Computed values

| compound | symmetry | case | theory | remark | highest zone-center phonon frequency [cm-1] |
|---|---|---|---|---|---|
| Al4 As3 N1 | Amm2 | under biaxial strain of +1% in the (010) plane | PET-OMAD-S (machine-learned potential) | without LO-TO splitting | 546 |
| Mg4SSe3 | Pm-3m | at 12 GPa | GGA-PBEsol | without LO-TO splitting | 327 |